Simulation summary

Within r2SCAN+rVV10, the reaction H* + H* → H2(g) (recombinative desorption) at an atom of a step's edge and a top atom bonded to it (Si-H and C-H) on H-covered (000-1) surface of the 4H polytype of SiC, with bilayer steps (2.62 nm² cell) is found to have a net Bader charge of the reacting C atom at the saddle point of -2.71 e and a net Bader charge of the reacting Si atom at the saddle point of 2.88 e.
The reaction SiMe3(NMe2) → C5H14NSi* + H* (by C-H scission; SiMe3(NMe2) = (dimethylamino)trimethylsilane) on Ru(0001) with 1 ML of H in fcc hollow sites (1.01 nm² cell) was studied in r2SCAN+rVV10 (remark: a structure isn't fully relaxed; the saddle may be that of another motion), where its net Bader charge of the reacting C atom at the TS equals 0.65 e and its net Bader charge of the reacting H atom at the TS equals -0.13 e.